Calculated properties

Crystal; Symmetry; System; Theory; Calculated energy band gap [eV]
AlZnCuNi; F-43m; (110)-oriented surface, thickness t = 8.2 Å; DFT-r2SCAN; 0.00
Sc2Pt7RhIn6; Pm; -; HSEsol; 0.00
Co3Ir2; I4/mmm; (110)-oriented surface, thickness t = 5.6 Å; DFT-HSE06; 0.00
VHfSe4; P2_1/m; free-standing 2D crystal, 2-layer; PBEsol+DMFT; 0.00
LaNi2SnP; -; (100) film, about 11 Å thick (on the ordered crystal's own axes); DFT-HSE06; 0.00
CdPb2Se2Te; P-3m1; -; TASK; 1.23
PdBa2PH; P2_1/m; (010)-oriented surface, thickness t = 8.8 Å; DFT-PBEsol; 0.93
NiMgSi; P4/nmm; (100)-oriented surface, thickness t = 3.8 Å; DFT-PBEsol; 0.00
BiAgAuSe3; P2_1/m; -; DFT-HSE06; 0.00
Co3Zr2Si4; Cmce; (110)-oriented surface, thickness t = 9.6 Å; DFT-HSE06; 0.00
tetragonal double perovskite AuAgCs2Cl6; -; -; DFT-r2SCAN; 0.66
Al3CuFe2; -; (110)-oriented film, thickness: approx. 8 Å; HSE12s; 0.00
ScAgAs2; P4/nmm; (100) surface, 9.6 Å film; r2SCAN+SOC; 0.00
PtCo2Rh; I-4m2; (100)-oriented surface, thickness t = 3.7 Å; r2SCAN+rVV10; 0.00
SrCu2As2; -; (100) film, about 11 Å thick (on the ordered crystal's own axes); TASK; 0.00
Mn2NbZr; Fm-3m; (110)-oriented surface, thickness t = 4.4 Å; DFT-PBEsol; 0.00
Mo3WTaS10; Cm; free-standing 2D crystal, 1-layer slab; HSE12s; 0.00
HgCsBrI2; P2_1/m; -; DFT-HSE06; 3.27
Tl3AsSe2S; Cm; -; DFT (LDA); 0.62
CuAgGe2P2S2; Pm; -; DFT (LDA); 0.00
VCoAs; Pnma; (001) surface, 10.3 Å film; PBEsol+SOC; 0.00
Mo6C5; C2/m; -; DFT-HSE06; 0.00
SnAu2Ba; R-3m; -; DFT-r2SCAN; 0.00
WNbTe4; Cm; -; DFT (LDA); 0.00